DFT results

Crystal  Symmetry  System  Functional  Remark  Result
ScAg2Zn  #225  -  PET-MAD-S 1.6 (machine-learned potential)  -  bulk modulus 91 GPa
Mn4C  #221  on the lattice of Mn4N  DFT-PBEsol  doubtful  elastic constant C44 145.0 GPa; largest spin moment on one atom 3.002 μB; Poisson's ratio (Hill average) 0.214; longitudinal speed of sound in a polycrystal 8.085 km/s; transverse speed of sound in a polycrystal 4.875 km/s; elastic Debye temperature 744.7 K
Re2S2SeTe  -  sheet, on the lattice of W2S2SeTe  TASK  doubtful  work function 4.76 eV
Mn2Ag2AsS6  C2/m  C2/m order with 56% unlike pairs  DFT-r2SCAN  doubtful  volume 20.4 Å³ per atom
LiNbRuGe  F-43m  on the lattice of LiNbRuSi  DFT-r2SCAN  -  bulk modulus 208 GPa
ZrGeO4  #8  on the lattice of TiGeO4  DD-r²SCANH  -  computed smallest direct gap 6.790 eV
Cd4SSeTe2  #115  -  Stillinger-Weber (force field)  without LO-TO splitting  highest zone-center phonon 360 cm⁻¹
Nb2Re2Se5Te3  #156  on the lattice of Pt2Re2Se5Te3  rev-vdW-DF2  -  density of states within about 0.4 eV of the Fermi level 0.716 states/eV per atom; spin polarisation near the Fermi level 3.34 %
B-Ta2O5  -  +0.5% biaxial strain in the (001) plane  DFT-r2SCAN  -  energy relative to the unstrained cell 0.437 meV/atom; mean in-plane stress, positive in tension 1.442 GPa
NbMo5Ir2  P-4m2  -  MS1  -  density of states within about 0.2 eV of the Fermi level 1.080 states/eV per atom
PtNi7  P-6m2  +1.5% uniaxial strain along [11-20], other dimensions held  DFT-HSE06  doubtful: the cell isn't fully relaxed  density of states within about 0.2 eV of the Fermi level 0.272 states/eV per atom; spin polarisation near the Fermi level -25.44 %; largest spin moment on one atom 1.117 μB; energy relative to the unstrained cell -23.10 meV/atom; uniaxial stress, positive in tension 2.103 GPa
La2InTe  #74  -  MACE-MPA-0 (machine-learned potential)  -  volume 35.2 Å³ per atom